Calculated properties

- gaseous Cu(CH3N(CH3)CH2CH(CH2)O)(dmap), dmap: 1-dimethylamino-2-propoxide: ωB97M-V//ωB97X-D3(BJ) (remark: a species has a lower, rearranged form) singlet–triplet gap (E<sub>T</sub> − E<sub>S</sub>) 16.6 kJ mol⁻¹
- gaseous Ni(SiHCl2)Cl: r2SCAN-D4//ωB97X-D3(BJ) singlet–triplet gap (E<sub>T</sub> − E<sub>S</sub>) 43.9 kJ mol⁻¹